{"compound": "transition state for aqueous cleavage of the Ta-O bond in the TaO(OH)₂-OTaO(OH)₂ cluster model of Ta₂O₅ by OH⁻", "system": "no further explicit waters, etchant at 1 mol/L, hydrolysis; at this point: Ta-O breaks", "method": "ωB97M-V/SMD//B3LYP-D4", "Wiberg bond index (WBI) for the Ta-O bond to the departing group": 0.07, "q_IAO(central Ta) [e]": 1.96, "IAO charge on the leaving O [e]": -0.88}
{"compound": "third intermediate in the aqueous cleavage of the Ta-O bond of TaO(OH)2-OTaO(OH)2 (a cluster model of Ta2O5) by HF2⁻ with NH4⁺", "system": "3 further explicit waters, etchant at 1 mol/L, its parts already together, a path on which the metal first binds the new group; at this point: with the bond whole and a new group other than water on the metal", "method": "ωB97M-V/SMD//B3LYP-D4", "Wiberg bond index (WBI) for the Ta-O bond to the departing group": 0.49}
{"compound": "fourth transition state in the aqueous cleavage of the Ta-O bond of TaO(OH)₂-OTaO(OH)₂ (a cluster model of Ta₂O₅) by HF₂⁻", "system": "3 further explicit waters, etchant at 1 mol/L, a path on which the metal first binds the new group; at this point: 2 H transfers", "method": "ωB97M-V/SMD//B3LYP-D4", "Wiberg bond index (WBI) for the Ta-O bond to the departing group": 0.69, "q_IAO(central Ta) [e]": 2.04, "IAO charge on the leaving O [e]": -0.86}
{"compound": "first activated complex formed as HF splits the tantalum–oxygen bond of TaO(OH)₂-OTaO(OH)₂ (a cluster mimicking Ta₂O₅) in aqueous solution", "system": "no further explicit waters, etchant at 1 mol/L, a path on which the metal first binds the new group; at this point: Ta-F forms and H transfer", "method": "ωB97M-V/SMD//B3LYP-D4", "Wiberg bond index (WBI) for the Ta-O bond to the departing group": 0.78, "q_IAO(central Ta) [e]": 1.98, "IAO charge on the leaving O [e]": -0.82, "forming-bond Ta–F Wiberg index": 0.10}